Simulation summary

r2SCAN run on Hf3Mo2Pd in P4/mmm finished: density of states within about 0.2 eV of the Fermi level = 0.908 states/eV per atom, Drude plasma energy (mean over directions) = 5.038 eV, Drude plasma energy (in the basal plane) = 5.445 eV, Drude plasma energy (along c) = 4.104 eV, resistivity times mean free path, ρλ (mean over directions) = 9.088 10⁻¹⁶ Ω m², resistivity times mean free path, ρλ (in the basal plane) = 7.647 10⁻¹⁶ Ω m²
HSEsol run on YRu2Sb2 in I4/mmm finished: density of states within about 0.2 eV of the Fermi level = 0.297 states/eV per atom
AM05 run on IrAgCu2Al4 in P3m1 finished: density of states within about 0.2 eV of the Fermi level = 0.236 states/eV per atom
rVV10 run on SnReS4 in Cm finished: density of states within about 0.2 eV of the Fermi level = 0.219 states/eV per atom, shear modulus (Hill average) = 21.22 GPa, Young's modulus (Hill average) = 54.26 GPa, Poisson's ratio (Hill average) = 0.279
rSCAN run on Y4PdZn in P4/mmm finished: density of states within about 0.2 eV of the Fermi level = 1.006 states/eV per atom
MN15-L run on IrO3 in P6322 finished: density of states within about 0.2 eV of the Fermi level = 0.605 states/eV per atom
r2SCAN run on Be in P63/mmc finished: density of states within about 0.2 eV of the Fermi level = 0.066 states/eV per atom, Drude plasma energy (mean over directions) = 5.954 eV, Drude plasma energy (in the basal plane) = 6.343 eV, Drude plasma energy (along c) = 5.090 eV, resistivity times mean free path, ρλ (mean over directions) = 18.70 10⁻¹⁶ Ω m², resistivity times mean free path, ρλ (in the basal plane) = 16.96 10⁻¹⁶ Ω m²
PBEsol run on AuCu3Hg4 in P4/mmm finished: density of states within about 0.2 eV of the Fermi level = 0.274 states/eV per atom
r2SCAN run on PdNiSn4 in R-3m, on the lattice of CoNiSn4 finished: density of states within about 0.2 eV of the Fermi level = 0.338 states/eV per atom
PBEsol run on Lu3Zn2Ga in P4/mmm finished: density of states within about 0.2 eV of the Fermi level = 0.741 states/eV per atom, shear modulus (Hill average) = 40.55 GPa, Young's modulus (Hill average) = 103.3 GPa, elastic constant C11 = 104.3 GPa, elastic constant C12 = 58.40 GPa, elastic constant C13 = 64.04 GPa
LDA run on MoSi2-type Ti2Pd in I4/mmm finished: density of states within about 0.2 eV of the Fermi level = 0.615 states/eV per atom, mean Fermi velocity = 4.244 10⁵ m/s, Drude plasma energy (mean over directions) = 4.622 eV, Drude plasma energy (in the basal plane) = 4.840 eV, Drude plasma energy (along c) = 4.149 eV, resistivity times mean free path, ρλ (mean over directions) = 11.00 10⁻¹⁶ Ω m²
HSE03+SOC run on Ba2IrCu in R3m, at 0.5 GPa finished: density of states within about 0.2 eV of the Fermi level = 0.437 states/eV per atom
rSCAN run on LaPd2Al in R-3m finished: density of states within about 0.2 eV of the Fermi level = 0.555 states/eV per atom, mean Fermi velocity = 5.419 10⁵ m/s
LDA run on CaCuMnGe2 in I-4m2 finished: density of states within about 0.2 eV of the Fermi level = 0.635 states/eV per atom, spin polarisation near the Fermi level = -1.61 %, largest spin moment on one atom = 2.252 μB
r2SCAN run on BaCu2As2 in P4/mmm, on the lattice of BaPd2As2 finished: density of states within about 0.2 eV of the Fermi level = 0.345 states/eV per atom, Drude plasma energy (mean over directions) = 4.725 eV, Drude plasma energy (in the basal plane) = 4.035 eV, Drude plasma energy (along c) = 5.866 eV, resistivity times mean free path, ρλ (mean over directions) = 17.41 10⁻¹⁶ Ω m², resistivity times mean free path, ρλ (in the basal plane) = 20.36 10⁻¹⁶ Ω m²
PBEsol run on NbV2Pd3 in P4/mmm finished: density of states within about 0.2 eV of the Fermi level = 0.882 states/eV per atom, shear modulus (Hill average) = 97.26 GPa, Young's modulus (Hill average) = 254.0 GPa, elastic constant C11 = 422.3 GPa, elastic constant C12 = 80.87 GPa, elastic constant C13 = 149.3 GPa
LDA run on BaIrNiCu in R3m, +0.8% biaxial strain in the (0001) plane finished: density of states within about 0.2 eV of the Fermi level = 0.771 states/eV per atom, energy relative to the unstrained cell = 2.534 meV/atom, mean in-plane stress, positive in tension = 2.523 GPa
SG4 run on Ti6CuTe2 in P-62m (remark: doubtful: the average over energy may be far from the value at the Fermi level itself, and can even change the other way) finished: density of states within about 0.2 eV of the Fermi level = 0.701 states/eV per atom
HSEsol+SOC run on Ti3ZrC2As2 in P3m1, on the lattice of Ti3TaC2As2 finished: density of states within about 0.2 eV of the Fermi level = 0.509 states/eV per atom
LDA run on SrRu2Si2 in I4/mmm finished: density of states within about 0.2 eV of the Fermi level = 0.404 states/eV per atom
HSE06 run on Ti2SiSn in I-4m2, on the lattice of Ti2AlSn finished: density of states within about 0.2 eV of the Fermi level = 0.588 states/eV per atom, mean Fermi velocity = 3.847 10⁵ m/s
HSE06 run on Y2Cu3Al in Cm finished: density of states within about 0.2 eV of the Fermi level = 0.513 states/eV per atom
r2SCAN run on SrLa2Cu in P4mm finished: density of states within about 0.2 eV of the Fermi level = 1.130 states/eV per atom, mean Fermi velocity = 2.733 10⁵ m/s, Drude plasma energy (mean over directions) = 3.086 eV, Drude plasma energy (in the basal plane) = 3.243 eV, Drude plasma energy (along c) = 2.744 eV, resistivity times mean free path, ρλ (mean over directions) = 19.95 10⁻¹⁶ Ω m²
vdW-DF2 run on TiTaSnSe6 in P3m1, on the lattice of HfTaSnSe6 finished: density of states within about 0.2 eV of the Fermi level = 0.487 states/eV per atom